Simulation summary

[PET-MAD-S 1.6 (machine-learned potential)] orthorhombic CaYPt₂ [#38]: E_f = -1.15 eV atom⁻¹
[HSE06 hybrid DFT] hexagonal Ti₆Zn₂C [#189]: E_f = -0.23 eV atom⁻¹
[DFT (PBEsol)] cubic Fe₃PdP [#221]: E_f = 0.32 eV atom⁻¹
[r2SCAN+SOC] monoclinic CuAuAg₄ [#12]: E_f = 0.02 eV atom⁻¹